Calculated properties

At the DFT (r2SCAN) level, a neutral C vacancy defect in CrMn₂C (space group Cmcm, no. 63) (24 atoms/cell) shows a mean radial displacement of the defect's first coordination shell (positive outward) of 0.010 angstrom and a greatest distance moved by any host atom of 0.056 angstrom.